1. YZn2Sn2(001) (Cmcm), film thickness 4.3 Å: r2SCAN electron work function 4.35 eV
2. Zr2VCoCu2 (C2/m): AM05 E_form -0.13 eV per atom
3. SnGe3Si6 (Cm): HSE06 (remark: doubtful: the k-points may have missed a band edge, or a crossing of bands) calculated largest Eg near the Fermi energy 0.694 eV, calculated E_gap (HOMO-LUMO) 0.694 eV
4. Ca2Hf3O8 (C2/m): HSEsol calculated bandgap 5.75 eV
5. La2PtCuGe4(010) (Amm2), film thickness 6.5 Å: N12 electron work function 3.54 eV
6. LiO3(100) (Imm2), film thickness 6.8 Å: PBEsol surface energy σ 0.30 J/m²
7. CePd2Al3 (P6/mmm), aluminum-site silicon (Si_Al), doped with 16.7% silicon: PBEsol (remark: doubtful: the run may have ended in a false, metastable or unconverged electronic or spin state) average DOS within approximately ±0.4 eV of the Fermi level 1.876 states/eV per atom
8. TaMo6 (R-3), Nb substituting for Ta, 1 in 5: SevenNet-l3i5 (machine-learned potential) energy of substitution 0.20 eV
9. NbZn2Ga (P4/mmm), neutral antisite zinc on the niobium sublattice (Zn_Nb), supercell size: 32 atoms: r2SCAN average DOS within approximately ±0.4 eV of the Fermi level 0.259 states/eV per atom
10. beta-Nb2C (P-31m): rVV10 average DOS within approximately ±0.4 eV of the Fermi level 0.492 states/eV per atom
11. W3Ag (Pm-3m): MS2 average DOS within approximately ±0.4 eV of the Fermi level 0.586 states/eV per atom
12. Sr2Zn2GeSn (P-6m2), Al substituting for Ge, 1 in 4: r2SCAN energy of substitution 1.05 eV
13. PrTeCl(100) (P4/nmm), film thickness 4.4 Å: PBEsol surface energy σ 0.31 J/m²
14. Mn2Cl2BrI (Cm), manganese-site copper (Cu_Mn) (next to 3 Br and 3 Cl), 1/8 substitution: rVV10 (remark: doubtful: the moment doesn't fit the electron count, so bands are partly filled on this k-mesh) M_tot per cell 4.343 μB, max. atomic spin moment ms 4.449 μB
15. Pt3Cu2Al10 (C2/m), neutral antisite aluminum on the platinum sublattice (Al_Pt) (site 1 of 2), 45-atom simulation cell, with respect to the elemental phases: HSE06 (remark: doubtful: it includes the strain energy of another functional's geometry) defect formation enthalpy ΔHf 3.10 eV
16. Pb5SnSe3Te3 (Cm): optB88-vdW calculated largest Eg near the Fermi energy 0.529 eV, calculated E_gap (HOMO-LUMO) 0.529 eV